Calculated properties

Calculations on BaAu$_2$In$_2$ (space group Pnma, orthorhombic) with r2SCAN yield a lightness in the CIE L*a*b* color space of 80, a color coordinate a* of 6, a CIELAB b* (+ yellow, − blue) of 8 and a chroma (C*$_{ab}$) of 10.

Calculations on Y$_2$IrPt$_3$Ga$_4$ (space group P$\bar{4}$m2, tetragonal) with r2SCAN yield a lightness in the CIE L*a*b* color space of 77, a color coordinate a* of -2, a CIELAB b* (+ yellow, − blue) of 5 and a chroma (C*$_{ab}$) of 5.

With r²SCAN+rVV10, we obtain for Y$_3$Te$_4$ (space group C2/m, monoclinic) a lightness in the CIE L*a*b* color space of 60, a color coordinate a* of -5, a CIELAB b* (+ yellow, − blue) of -6 and a chroma (C*$_{ab}$) of 8.

With r2SCAN, we obtain for AcMg$_4$In$_2$ (space group R$\bar{3}$m, rhombohedral) a lightness in the CIE L*a*b* color space of 84, a color coordinate a* of 0.00, a CIELAB b* (+ yellow, − blue) of -2 and a chroma (C*$_{ab}$) of 2.

Calculations on Mg4Zn7 (space group C2/m) with r2SCAN yield a lightness in the CIE L*a*b* color space of 91, a color coordinate a* of 0.00, a CIELAB b* (+ yellow, − blue) of -1 and a chroma (C*$_{ab}$) of 1.

With r2SCAN, we obtain for Hf$_2$VPt (space group P4/mmm, tetragonal) a lightness in the CIE L*a*b* color space of 78, a color coordinate a* of -3, a CIELAB b* (+ yellow, − blue) of 7 and a chroma (C*$_{ab}$) of 8.

Calculations on Cu$_3$InS$_4$ (space group I$\bar{4}$2m, tetragonal) with r2SCAN yield a lightness in the CIE L*a*b* color space of 31, a color coordinate a* of -4, a CIELAB b* (+ yellow, − blue) of -19 and a chroma (C*$_{ab}$) of 19.

Calculations on YScRuIr (space group F$\bar{4}$3m, cubic) with r2SCAN yield a lightness in the CIE L*a*b* color space of 72, a color coordinate a* of 7, a CIELAB b* (+ yellow, − blue) of 8 and a chroma (C*$_{ab}$) of 10.

Calculations on Ba$_2$MgAl$_3$Ge$_4$ (space group P$\bar{4}$m2, tetragonal) with r2SCAN yield a lightness in the CIE L*a*b* color space of 75, a color coordinate a* of -2, a CIELAB b* (+ yellow, − blue) of -5 and a chroma (C*$_{ab}$) of 6.

Calculations on WFe$_5$ (space group F$\bar{4}$3m, cubic) with r2SCAN yield a lightness in the CIE L*a*b* color space of 81, a color coordinate a* of 1, a CIELAB b* (+ yellow, − blue) of 5 and a chroma (C*$_{ab}$) of 5.

With r2SCAN, we obtain for YZrMn4Ge4 (space group P4/mmm) a lightness in the CIE L*a*b* color space of 73, a color coordinate a* of 2, a CIELAB b* (+ yellow, − blue) of 1 and a chroma (C*$_{ab}$) of 3.

Calculations on Mg4PdGa (space group C2/c) with r2SCAN yield a lightness in the CIE L*a*b* color space of 88, a color coordinate a* of 1, a CIELAB b* (+ yellow, − blue) of 0.00 and a chroma (C*$_{ab}$) of 1.

Calculations on Ti$_4$SnSiC$_2$ (space group P$\bar{6}$m2, hexagonal) with r2SCAN yield a lightness in the CIE L*a*b* color space of 75, a color coordinate a* of -2, a CIELAB b* (+ yellow, − blue) of 0.00 and a chroma (C*$_{ab}$) of 2.

Calculations on La$_2$Ag$_4$Ga$_3$Sn (space group P$\bar{4}$m2, tetragonal) with r2SCAN yield a lightness in the CIE L*a*b* color space of 79, a color coordinate a* of 1, a CIELAB b* (+ yellow, − blue) of 7 and a chroma (C*$_{ab}$) of 7.

With r2SCAN, we obtain for SrCa$_2$Ir (space group Cmcm, orthorhombic) a lightness in the CIE L*a*b* color space of 76, a color coordinate a* of 1, a CIELAB b* (+ yellow, − blue) of 4 and a chroma (C*$_{ab}$) of 4.

Calculations on TiMoNi$_6$ (space group Pmm2, orthorhombic) with r2SCAN yield a lightness in the CIE L*a*b* color space of 83, a color coordinate a* of 1, a CIELAB b* (+ yellow, − blue) of -2 and a chroma (C*$_{ab}$) of 3.